First-principles data

| Crystal | Case | Method | Remark | Result |
|---|---|---|---|---|
| vacuum-separated Hf0.5Zr0.5O2 (011) slab containing 8 cation planes and constructed from the non-centrosymmetric orthorhombic structure (space group Pca2_1) | polar axis [001], Hf planes alternating with Zr planes, NH-for-O substitution at a coverage of 1 per 37 Å² on each surface | r2SCAN+rVV10 | not checked against measurements; it may have no barrier to the lower form; only metastable | cation Bader charge averaged over cation layer 1 (layer 1 at the positive polar face) 2.55 e; cation Bader charge averaged over cation layer 2 (layer 1 at the positive polar face) 2.64 e; cation Bader charge averaged over cation layer 3 (layer 1 at the positive polar face) 2.66 e; cation Bader charge averaged over cation layer 4 (layer 1 at the positive polar face) 2.66 e; cation Bader charge averaged over cation layer 5 (layer 1 at the positive polar face) 2.66 e; cation Bader charge averaged over cation layer 6 (layer 1 at the positive polar face) 2.65 e |
| the first transition state in the aqueous cleavage of the Si-H bond of SiH2(GeH3)-H (a cluster model of SiGe) by F⁻ with NH4⁺ | 3 further explicit waters, etchant at 1 mol/L, its parts already together, associative path; at this point: Si-F forms | ωB97M-V/SMD//B3LYP-D4 | - | Si-H Wiberg bond order (bond to the leaving group) 0.94; q_IAO(central Si) 0.51 e; net atomic charge of the leaving H from IAO population analysis -0.15 e; forming-bond Si–F Wiberg index 0.14 |